Computed values

Task: estimate the rev-vdW-DF2//r2SCAN+rVV10 result for the reaction Sn-O-H* + SiMe3(NMe2) → Sn-O-SiMe3* + HNMe2 (next cycle's ligand exchange; following O-H* + SnCl4 → O-SnCl3* + HCl and then O-SnCl3* + H2O → O-SnCl2(OH)* + HCl and then O-SnCl2(OH)* + H2O → O-SnCl(OH)2* + HCl and then O-SnCl(OH)2* + H2O → O-Sn(OH)3* + HCl; the grafted Sn is bonded to one O and one OH of the surface) on α-cristobalite SiO2(101) surface with 4.9 single silanol groups/nm² (1.63 nm² surface cell) (remark: not checked against measurements; the reference surface relaxed to a lower form; the starting fragment isn't quite the equation's).
Answer: reaction energy from separated reactants to separated products -0.79 eV, energy change on going from infinitely separated reactants to surface-bound products, before any desorb -1.08 eV and desorption energy of the gas-phase product 0.29 eV

Task: estimate the HSE result for an Ir-for-Ga substitution (Ir(Ga)) in gallium(III) arsenide (ground-state configuration in each charge state) (remark: the spin is unsure).
Answer: relaxation volume ΔV_rel of the 0 charge state -2.6 Å^3, minimum dE_f/dε over defect orientations for biaxial tensile strain in the (001) plane, charge state 0 -55 meV/%, maximum dE_f/dε over defect orientations for biaxial tensile strain in the (001) plane, charge state 0 48 meV/%, strain derivative of the defect formation energy for uniaxial stress along [110] (tensile strain positive), charge state 0, minimum over defect orientations -27 meV/% and highest slope of formation energy vs. tensile strain among defect orientations, uniaxial stress along [110], charge 0 23 meV/%

Q: What does r2SCAN-D4/SMD//B3LYP-D4 give for aqueous-phase Ge-O bond scission by H3PO4 in the SiGe oxide model cluster Ge(OH)3-OSiH3 (4 additional explicit water molecules, 1 M etchant, associative mechanism) (remark: this method missed its lab check)?
A: The ΔG(separated reactants → product complex) at 25 °C is 12.9 kJ/mol.

Task: estimate the HSE06 on r2SCAN geometries result for an In atom (bonded to 5 O at 2.02 to 2.36 Å) in amorphous mixed oxide of indium, gallium and zinc in the atomic proportions 4:1:1 (defect-free, melt-quenched sample 6) (remark: such values missed their lab check, which had only other elements; a learned potential made the glass; the sign means little, as η is near 1).
Answer: QCC C_Q for In-115 -263 MHz

Q: What does DD-r2SCAN + one-dimensional multiphonon theory with HSE06 coupling give for a vacancy–S defect pair (Va(N)–S(N)) in gallium(III) nitride (total magnetic moment 0 μB for q = +2 and 1 μB for q = +1) (remark: the pair isn't bound at some charges; from an extrapolated curve; such values missed their lab check badly, and real capture can be far faster)?
A: The σn(T = 300 K) for direct multiphonon capture of an electron at a defect of charge +2 is 2.1e-14 cm².

Q: What does r²SCAN give for a vacancy–C defect pair (Va(Ru)–C(i)) in Ru2Si [No. 62] (vacancy on the 4c Ru site whose nearest neighbor is Si at 2.44 Å, in a hole beside the vacant site) (remark: not checked against measurements; only metastable, as the same atoms are lower as a pair)?
A: The E_f − E_f,min for C sites, Ru-rich limit bounded by zero native defect formation energy is 1.33 eV, the E_f − E_f,min for C sites, Si-rich limit bounded by zero native defect formation energy is 0.64 eV and the defect formation energy relative to the lowest-energy C site, with chemical potentials halfway between their extremes is 0.99 eV.

Task: estimate the PBEsol at r2SCAN's lattice result for a F-for-O substitution (F(O)) in wurtzite beryllia (charge -1, Cs symmetry, atom: the defect's F, with 3 Be as neighbours).
Answer: highest single-atom vibrational wavenumber with all other atoms frozen 596 1/cm

Q: What does r²SCAN give for Co substituting for Al at the Σ9 (221)[1-10] symmetric tilt grain boundary in CsCl-type NiAl (one solute atom per 0.74 nm²) (remark: not checked against measurements)?
A: The energy change on moving the solute from a substitutional site in bulk NiAl to the most stable segregation site is -0.21 eV.

Task: estimate the r²SCAN result for substitutional Be on the Ta site in amorphous TaC (averaged over the different sites) (remark: not checked against measurements; a learned potential made the glass; some hops don't start from their lowest state; only 2 sites gave a value; sites were chosen for an easy hop of the host's atom).
Answer: barrier to jump into a neighbouring Ta vacancy 0.26 eV

Q: What does GGA-PBEsol give for the band of the bend of IrH bonded to 9 Ir (the higher in wavenumber of 2 such; one mode per cell) at the reacting site before the step Et* + H* → C2H6 (earlier: C2H6 dissociates at a bond to H) on bare Ir(111) (1.0 nm² cell) (remark: not checked against measurements)?
A: The IR band intensity per simulation cell (electric field along the surface normal) is 0.1 km/mol.

Task: estimate the PBEsol on r2SCAN geometries result for the recoil ejection of F from the surface of (110)-oriented molybdenum with 10.7 × 10¹⁴ fluorine atoms/cm² added to its bare surface (0.84 nm² slab at 0 K, outermost F launched along the outward normal, 2 bonds to substrate Mo) (remark: the same calculation in r2SCAN missed its lab check on differences between elements' cohesive energies).
Answer: unrelaxed removal energy of neutral F (all atoms fixed) 5.51 eV

Task: estimate the HSE06 on r2SCAN geometries result for Li_i at the Ga core of the perfect 60° dislocation in gallium(III) phosphide [No. 216] (Burgers vector 1/2⟨110⟩, line along ⟨110⟩, glide plane (111), core structure: glide set, with a 5/7 ring and a single period, one defect per 15.4 Å of line) (remark: the same calculation in r2SCAN missed its lab check in Si; the core shifts or is rebuilt, so it depends on the defects' spacing; includes the potential of a charged line, which depends on the cell).
Answer: Eb to the dislocation (Eb > 0 attractive), EF at midgap, q_core = -1, q_bulk = +1 0.08 eV and defect–dislocation binding energy for q = +1, positive for attraction -0.01 eV